Compound & Case & Method & Remark & Thermochemical threshold energy at 0 K [eV] \\
\hline
the gas-phase dissociative ionization e⁻ + MnH(CO)4 → Mn(CO)4⁺ + H + 2 e⁻ & - & r²SCAN-D4//ωB97X-D3(BJ) & not checked against measurements; a ground state's spin is unsure & 10.62 \\
gas-phase dissociative ionization e⁻ + SeMe(SiH3) → Se(SiH3) + CH3⁺ + 2 e⁻ & - & CCSD(T)//ωB97X-D3(BJ) & not checked against measurements & 12.44 \\
gas-phase ion-pair formation e⁻ + C6H5F → Ph⁺ + F⁻ + e⁻ & parent molecule: fluorobenzene & B2GP-PLYP-D3(BJ)//ωB97X-D3(BJ) & not checked against measurements & 10.21 \\
reaction WHF$_2$(g) + e⁻ → WHF(g) + F⁻(g) & - & CCSD(T)//ωB97X-D3(BJ) & not checked against measurements; a ground state's spin is unsure & 2.50 \\